- zinc-blende BP (F-43m), Re on B's site: G0W0@r²SCAN + r²SCAN relaxation energies (remark: spin-orbit coupling matters here, and is left out; less sure for a partly filled d or f shell; not converged with the cell's size; not checked against measurements) (+/0) level relative to the valence band maximum 0.22 eV
- TiAl (P4/mmm), He trapped at a vacancy of Ti, He next to 4 Ti and 8 Al: r2SCAN meta-GGA (remark: run without spin, though r2SCAN would give the crystal moments) He Bader charge -0.11 e, He Bader volume 6.4 Å3
- amorphous ternary oxide containing gallium and zinc in a mole ratio of 1 to 2, Zn atom (bonded to 4 O; to 3 O without the defect; 2.51 Å from the defect) at an O vacancy holding one H (charge -1; as H on metal; the missing O was bonded to 3 Ga; nearest metals Ga at 1.5 Å, Ga at 1.9 Å, Ga at 2.0 Å, Zn at 2.5 Å and Zn at 3.4 Å): HSE06 on r²SCAN geometries (remark: such values missed their lab check; a learned potential made the glass; it may ionize in a larger cell; metals trap two of the electrons, and in HSE06 such forms are almost never as stable as charge +1) ⁶⁷Zn quadrupolar coupling constant C_Q 36.3 MHz
- bare Ta(110), P atom (bonded to 4 Ta of the surface) of reacted PH3 (split into P (on Ta) and 3 × H (on Ta)), coverage 0.81 per nm²: r²SCAN on r²SCAN+rVV10 geometries (remark: other products may be lower) Bader effective charge of phosphorus in the ground state -1.05 e, QTAIM charge of P in the presence of the core hole, including the hole's charge -1.05 e, extra electrons in the adsorbate's Bader volumes with the core hole relative to the ground state (overestimate of charge transfer) 1.00
- 5-fold site on the FeF3(01-12) surface, reaction Fe* + 3 F* + 3 SiCl4(g) → Fe vacancy + FeCl3(g) + 3 SiFCl3(g) at a top Fe atom (originally bonded to 5 F), 1.33 nm² slab cell: RPBE//r²SCAN+rVV10 (remark: r2SCAN+rVV10 missed its lab check on which materials etch) overall ΔE per removed atom 0.16 eV
- interstitial Ge in amorphous SiOCN containing 11% H, εF = Eg/2, referenced to the VBM: PBEsol on r²SCAN geometries (remark: not checked against measurements; the glass is a bond-switching model; no lower charge was tried) energetically favored charge state 0.00 e
- bare MgO(100), reaction MgCl2(THF)* + 2 H* (on O) → Mg vacancy holding 2 H + MgCl2(THF)(g) at a top Mg atom (originally bonded to 5 O), 1.41 nm² cell: rev-vdW-DF2//r²SCAN+rVV10 (remark: not checked against measurements; a state may be metastable) E_des of the etch product 2.81 eV
- ZnEt2 adsorbed on bare diamond(100), with symmetric dimers (2×1), coverage 0.99 per nm², reacted: split into ZnC2H5 (on C) and C2H5 (on C), 1 Zn-C bond opened: r²SCAN+rVV10 (remark: this method missed its lab check; other products may be lower) reactive adsorption energy from the gas (negative if exothermic) -4.26 eV
- decomposition of adsorbed Mo(NH3)(CO)6 to adsorbed Mo(CO)6 and NH3 over the Mo/N-terminated (001) surface of β-Mo2N: harmonic transition-state theory on rev-vdW-DF2 (remark: this method missed its lab check on barriers; the program warned about an electronic state; only an estimate, as no saddle converged) log10(k_rev/s⁻¹) at 300 °C, per site at unit coverages -8.8
- molybdenite (MoS2) (P63/mmc), vacancy–W complex (V_S–W_Mo), 2H polytype, at the measured lattice, charge 0, atom: Mo with 5 S at 2.37 to 2.39 Å and 1 W at 3.06 Å, 2.4 Å from the defect: PBEsol ΔSCF on r²SCAN geometries (remark: such values missed their lab check, which had only other elements) Mo 3d core-level shift relative to the perfect crystal -0.14 eV
- amorphous phase of TiSi2O6, one Ar atom, at one cell's bottleneck, in a ring of 1 Ti, 7 Si and 8 O atoms, centred 1.75 Å from the nearest atom of the undisturbed glass, closest contact Ar to O 2.66 Å, at the transition state: r²SCAN+rVV10 (remark: a learned potential made the glass) maximum guest harmonic frequency in the frozen-host approximation 240 cm⁻¹, harmonic vibrational frequency of the guest's 2nd highest mode with the glass atoms frozen 190 cm⁻¹
- nitrogen on the oxygen site near the interface of a-Al2O3 on a-InGaZn4O7, site with 1 Al, 1 Ga and 2 Zn neighbors in amorphous Al2O3, 0.3 Å away from interface 1: TASK (remark: one site in one model; includes a wider rearrangement of the stack; not converged with the cell's size; an unsure charge correction; the same calculation in HSE06 missed its lab check) effective U for charge state +4 0.33 eV
- gaseous SeH(CF3), name: hydrido(trifluoromethyl)selenium: binary-encounter-Bethe (BEB) theory on G0W0 levels//ωB97X-D3(BJ) (remark: not checked against measurements) Maxwellian electron-impact ionization rate coefficient at Te = 2 eV 1.6e-16 m³/s, Maxwellian electron-impact ionization rate coefficient at Te = 3 eV 1.3e-15 m³/s, Maxwellian electron-impact ionization rate coefficient at Te = 5 eV 9.1e-15 m³/s, Maxwellian electron-impact ionization rate coefficient at Te = 10 eV 5.2e-14 m³/s
- AgCl(100), reaction Ag* + Cl* + HBr(g) → Ag vacancy + AgBr(g) + HCl(g) at a top Ag atom (originally bonded to 4 Cl), 1.81 nm² cell: rev-vdW-DF2//r²SCAN+rVV10 (remark: r2SCAN+rVV10 missed its lab check on which materials etch; the whole slab distorted, so it may not be the real surface) overall ΔE per removed atom 2.08 eV
- dissociation of adsorbed AlClF2 into AlF2* and Cl* on Al-terminated Ni2Al3(10-11): rev-vdW-DF2 (remark: this method puts whole depositions too far uphill) reaction energy relative to isolated adsorbed species, without coadsorbate interactions 0.17 eV
- hexagonal La2O3 (P-3m1), Zr–Y complex (Zr_La–Y_La), charge +1, on the O site with 4 La at 2.37 to 2.45 Å, atom: O with 1 Zr at 2.18 Å, 1 Y at 2.52 Å and 4 La at 2.67 to 3.23 Å, 2.2 Å from the defect: r2SCAN meta-GGA ground-state partial charge on oxygen from Bader analysis -1.43 e, Δq_Bader(O) relative to the pristine bulk 0.01 e